DFT results

DD-r2SCANH run on CaLa2HfO6 [R-3] finished: computed band-gap energy = 6.94 eV
rMS-RPBEl run on MoAu4 [C2/m], biaxially strained by +2% in the (010) plane finished: computed band-gap energy = 0.00 eV
GGA-PBEsol run on B2 CoGa [Pm-3m], biaxially strained by +1.5% in the (111) plane finished: computed band-gap energy = 0.00 eV
HSE06 run on CrFeH [Pmma], +0.75% biaxial strain in the (100) plane finished: computed band-gap energy = 0.00 eV